First-principles data

Q: What does r2SCAN meta-GGA give for the Cl_O–N_O center in red copper oxide (space group Pn-3m, cubic) (in the q = 0 charge state)?
A: The Q_Cu (Bader, single atom at r = 5.1 Å from the defect centre) is 0.55 e, the Q_Cu (Bader, single atom at r = 5.2 Å from the defect centre) is 0.55 e and the Q_Cu (Bader, single atom at r = 5.7 Å from the defect centre) is 0.55 e.

Task: estimate the r2SCAN on r2SCAN+rVV10 geometries result for a surface Cu atom (bonded to 8 Cu, and to Cl of the adsorbate; level with the adsorbate-free surface's top heavy atom; one of 8 alike) beside reacted Cl2 (split into 2 × Cl (on Cu)) on clean Cu(100) (surface coverage 0.99 nm⁻²) (remark: other products may be lower).
Answer: ground-state Bader charge of Cu 0.12 e and Q_Bader of Cu (final state, incl. core-hole charge) 0.60 e